First-principles data

With LDA against the same structure relaxed again, we obtain for NaCl-type ScS (compare: structure) an E − E_ref (LDA, ref: lower-energy structure in the trial report) of 19 meV atom⁻¹.